Simulation summary

1. Hf3VAlSi3 (space group Pm), +3.6% uniaxial strain along [010]: PET-OMat-S (machine-learned potential) volume 16.9 Å³/atom
2. ZrSi2O6 (space group C222): DFT-PBEsol volume 17.2 Å³/atom
3. B4N3P (space group Cm), -0.75% biaxial strain in the (001) plane: DFT-PBEsol volume 7.2 Å³/atom
4. Pb2Si6C7Ge (space group P3m1): MACE-MPA-0 (machine-learned potential) volume 13.6 Å³/atom